Computed values

Task: estimate the LAK result for ZnAgPS<sub>2</sub>O<sub>2</sub> (#5).
Answer: computed band gap 2.44 eV